Calculated properties

Within scalar-relativistic LDA, a free pair of neutral sodium and iodine atoms (state: lowest found, energy reference: free atoms) (remark: not checked against measurements) is found to have an energy relative to the separated atoms at R = 0.5 Å of 1115.4 eV, an energy relative to the separated atoms at R = 0.6 Å of 649.8 eV, an energy relative to the separated atoms at R = 0.7 Å of 404.1 eV, an energy relative to the separated atoms at R = 0.8 Å of 251.2 eV, an energy relative to the separated atoms at R = 0.9 Å of 155.5 eV and an energy relative to the separated atoms at R = 1 Å of 97.84 eV.
Within scalar-relativistic PBE0, a free pair of neutral bromine and tantalum atoms (state: lowest found, energy reference: free atoms) (remark: not checked against measurements; lacks spin-orbit coupling, which matters here) is found to have an energy relative to the separated atoms at R = 1.8 Å of 2.391 eV, an energy relative to the separated atoms at R = 2 Å of -1.849 eV and an energy relative to the separated atoms at R = 2.2 Å of -3.481 eV.
Within scalar-relativistic Hartree-Fock, a free pair of neutral carbon and cobalt atoms (state: lowest found, energy reference: free atoms) (remark: not checked against measurements) is found to have an energy relative to the separated atoms at R = 0.35 Å of 920.3 eV, an energy relative to the separated atoms at R = 0.4 Å of 659.2 eV, an energy relative to the separated atoms at R = 0.45 Å of 478.9 eV, an energy relative to the separated atoms at R = 0.5 Å of 348.4 eV, an energy relative to the separated atoms at R = 0.6 Å of 183.5 eV and an energy relative to the separated atoms at R = 0.7 Å of 96.65 eV.
Within scalar-relativistic MP2, a free pair of neutral nickel and technetium atoms (state: lowest found, energy reference: free atoms) (remark: not checked against measurements; far from CCSD(T), as second order isn't enough) is found to have an energy relative to the separated atoms at R = 1.5 Å of 4.763 eV.
an isolated pair of neutral Cl and Mn atoms (lowest electronic state found, relative to the separate atoms) was studied in scalar-relativistic Hartree-Fock (remark: not checked against measurements), where its energy relative to the separated atoms at R = 1.1 Å equals 48.53 eV, its energy relative to the separated atoms at R = 1.2 Å equals 32.60 eV, its energy relative to the separated atoms at R = 1.3 Å equals 21.92 eV, its energy relative to the separated atoms at R = 1.4 Å equals 14.50 eV, its energy relative to the separated atoms at R = 1.5 Å equals 9.094 eV and its energy relative to the separated atoms at R = 1.6 Å equals 4.798 eV.
a free pair of neutral nitrogen and rubidium atoms (state: lowest found, energy reference: free atoms) was studied in scalar-relativistic CCSD(T) (remark: not checked against measurements), where its energy relative to the separated atoms at R = 1 Å equals 43.62 eV, its energy relative to the separated atoms at R = 1.1 Å equals 26.24 eV, its energy relative to the separated atoms at R = 1.2 Å equals 16.06 eV, its energy relative to the separated atoms at R = 1.3 Å equals 10.10 eV, its energy relative to the separated atoms at R = 1.4 Å equals 6.563 eV and its energy relative to the separated atoms at R = 1.5 Å equals 4.408 eV.
Within scalar-relativistic MP2, a free pair of neutral selenium and xenon atoms (state: lowest found, energy reference: free atoms) (remark: not checked against measurements) is found to have an energy relative to the separated atoms at R = 1.4 Å of 48.37 eV, an energy relative to the separated atoms at R = 1.5 Å of 32.74 eV, an energy relative to the separated atoms at R = 1.6 Å of 21.96 eV, an energy relative to the separated atoms at R = 1.8 Å of 9.573 eV, an energy relative to the separated atoms at R = 2 Å of 4.029 eV and an energy relative to the separated atoms at R = 2.2 Å of 1.736 eV.
Within scalar-relativistic LDA, a free pair of neutral germanium and thallium atoms (state: lowest found, energy reference: free atoms) (remark: not checked against measurements; lacks spin-orbit coupling, which matters here) is found to have an energy relative to the separated atoms at R = 1.1 Å of 132.9 eV, an energy relative to the separated atoms at R = 1.2 Å of 83.24 eV, an energy relative to the separated atoms at R = 1.3 Å of 52.39 eV, an energy relative to the separated atoms at R = 1.4 Å of 32.91 eV, an energy relative to the separated atoms at R = 1.5 Å of 20.42 eV and an energy relative to the separated atoms at R = 1.6 Å of 12.33 eV.
a free pair of neutral oxygen and neon atoms (state: lowest found, energy reference: free atoms) was studied in scalar-relativistic r2SCAN (remark: not checked against measurements), where its energy relative to the separated atoms at R = 2.2 Å equals 0.100 eV, its energy relative to the separated atoms at R = 2.4 Å equals 0.025 eV and its energy relative to the separated atoms at R = 2.6 Å equals -0.001 eV.
an isolated pair of neutral Ca and Mo atoms (lowest electronic state found, relative to the separate atoms) was studied in scalar-relativistic PBE0 (remark: not checked against measurements), where its energy relative to the separated atoms at R = 0.6 Å equals 855.2 eV, its energy relative to the separated atoms at R = 0.7 Å equals 517.0 eV, its energy relative to the separated atoms at R = 0.8 Å equals 311.2 eV, its energy relative to the separated atoms at R = 0.9 Å equals 189.3 eV, its energy relative to the separated atoms at R = 1 Å equals 120.1 eV and its energy relative to the separated atoms at R = 1.1 Å equals 77.41 eV.
a free pair of neutral silver and tin atoms (state: lowest found, energy reference: free atoms) was studied in scalar-relativistic PBE0 (remark: not checked against measurements), where its energy relative to the separated atoms at R = 0.35 Å equals 8931.3 eV, its energy relative to the separated atoms at R = 0.4 Å equals 6170.9 eV, its energy relative to the separated atoms at R = 0.45 Å equals 4466.2 eV, its energy relative to the separated atoms at R = 0.5 Å equals 3328.9 eV, its energy relative to the separated atoms at R = 0.6 Å equals 1896.1 eV and its energy relative to the separated atoms at R = 0.7 Å equals 1088.9 eV.
Within scalar-relativistic Hartree-Fock, a free pair of neutral indium and gold atoms (state: lowest found, energy reference: free atoms) (remark: not checked against measurements) is found to have an energy relative to the separated atoms at R = 0.4 Å of 8476.5 eV, an energy relative to the separated atoms at R = 0.45 Å of 5908.9 eV, an energy relative to the separated atoms at R = 0.5 Å of 4258.2 eV, an energy relative to the separated atoms at R = 0.6 Å of 2373.9 eV, an energy relative to the separated atoms at R = 0.7 Å of 1371.5 eV and an energy relative to the separated atoms at R = 0.8 Å of 813.8 eV.